DFT results

Calculations on orthorhombic GaAlBAs₃ (Imm2) with MACE-MPA-0 (machine-learned potential) yield an elastic Debye temperature of 336.7 K.
With PET-MAD-S 1.6 (machine-learned potential), we obtain for Cd3Hg2S5 (Imm2) an elastic Debye temperature of 171.8 K.
With PET-OMAD-S (machine-learned potential), we obtain for hexagonal VMo₃N₄ (P6̄m2) an elastic Debye temperature of 665.1 K.
Calculations on monoclinic V₅Mo₂ (C2/m) with DFT-PBEsol yield an elastic Debye temperature of 354.8 K.